Calculated properties

Formula	System	Theory	Remark	Base-10 logarithm of the forward reaction rate constant in s⁻¹ at 200 °C	Base-10 logarithm of the forward reaction rate constant in s⁻¹ at 300 °C	Base-10 logarithm of the forward reaction rate constant in s⁻¹ at 400 °C
the reaction HCOOH* → HCO* + OH* on Ru(0001) precovered with 1.3 hfac per nm²	1.59 nm² cell, hfac: hexafluoroacetylacetonate	harmonic transition-state theory on RPBE//rev-vdW-DF2	an adsorbed state may be short-lived	5.4	6.6	7.5